Computed values

We ran r2SCAN+U+rVV10 on CrP5O15 [Pc, No. 7] and found that its m_h* along a is 2.5 m_e.
When CdSc2S4 [Fd-3m] is calculated with r²SCAN, the ∂E_g/∂p is -15.1 meV/GPa, the calculated derivative of the band gap with respect to ln V is 1.16 eV, the calculated slope of the minimum direct gap vs. ln(V/V_0) is 1.16 eV and the K is 76.9 GPa.
We ran r2SCAN+U on AgCoScF6 [P-31c, No. 163] and found that its ∂E_g/∂p is -47.9 meV/GPa, its calculated derivative of the band gap with respect to ln V is 2.05 eV, its calculated slope of the minimum direct gap vs. ln(V/V_0) is 2.05 eV, its d ln M/d ln V is 0.00 and its K is 42.8 GPa.
We ran r²SCAN on KRhHfS3 [P2_1/m, No. 11] and found that its Rh 4d contribution to N(E_F) in states per eV per Rh atom is 0.96, its Hf 5d contribution to N(E_F) in states per eV per Hf atom is 0.14 and its S 3p contribution to N(E_F) in states per eV per S atom is 0.17.
In experiments on Pd2MnIn (phase not stated), the ordered moment is 4.3 μB (for Mn, disordered, neutron diffraction). We ran r²SCAN on Pd2MnIn [Pmmm] and found that its largest spin magnetic moment in an atom-centered sphere is 4.19 Bohr magnetons.
When Sr2BiNbO6 [Pn-3, No. 201] is calculated with r²SCAN, the abs(C_Q) for Nb is 2.95 MHz, the position of the highest-frequency peak in the niobium NQR spectrum is 0.491 MHz, the oxygen electric field gradient (V_zz) is 2.18 ×10²¹ V/m², the η_Q(O) is 0.94, the abs(C_Q) for O is 1.35 MHz and the position of the highest-frequency peak in the oxygen NQR spectrum is 0.360 MHz.
When Sr2Cu2NpS5 [C2/m, No. 12] is calculated with r²SCAN, the centre of gravity of the occupied S 3p states with respect to the top of the valence band is -3.09 eV.
We ran r2SCAN shifted to the HSE06 gap on Li2PuAsN [I4/mcm, No. 140] and found that its calculated offset of the absorption onset above the band gap is 0.04 eV, its optical absorption edge at 10 μm⁻¹ (direct transitions only) is 1.27 eV, its direct contribution to the absorption coefficient at 589 nm is 23 per μm and its theoretical maximum power conversion efficiency of a 0.5 μm thick solar cell from direct absorption is 23.3 %.
When Rb3ZnB5O10 [P21/c] is calculated with r²SCAN, the average Bader charge of Rb is 0.89 e, the average Bader charge of Zn is 1.34 e, the average Bader charge of B is 2.41 e and the average Bader charge of O is -1.61 e.
We ran r²SCAN on WPt2Ge3 [Pmc2_1, No. 26] and found that its mean W Bader volume is 15.5 Å³, its mean Pt Bader volume is 18.9 Å³ and its mean Ge Bader volume is 14.1 Å³.
We ran r2SCAN+U on PbFe2(SeO3)4 [P1] and found that its valence-band separation E_v1 − E_v2 within the VBM spin channel is 0.26 eV.
When LaScCo10 [Pmmm] is calculated with r²SCAN, the La 5d orbital occupancy per atom is 2.6, the mean energy of the filled lanthanum 5d states measured from the Fermi level is -2.77 eV, the La 4f orbital occupancy per atom is 0.2, the mean energy of the filled lanthanum 4f states measured from the Fermi level is -1.88 eV, the Sc 3d orbital occupancy per atom is 1.9 and the mean energy of the filled scandium 3d states measured from the Fermi level is -2.61 eV.
When LaRuSi [P4/nmm, No. 129] is calculated with r²SCAN, the bulk modulus K is 70 GPa.
We ran r²SCAN on La5IrAg2 [Pbam, No. 55] and found that its plasma energy is 2.16 eV, its Fermi velocity v_F (rms) is 2.28 ×10⁵ m/s, its resistivity–mean free path product (ρλ) is 26.1 ×10⁻¹⁶ Ω m², its minimum unscreened plasma frequency is 1.92 eV, its max. plasma freq. is 2.54 eV and its electrical resistivity times electron mean free path (ρ·λ) for transport along the best axis is 20.3 ×10⁻¹⁶ Ω m².
We ran r²SCAN on Ce5AgSn3 [P63/mcm] and found that its cell volume per atom is 29.7 Å3/atom.
We ran r2SCAN+U on manganese orthogermanate [Imma, No. 74] and found that its m_e* is 0.36 m_e.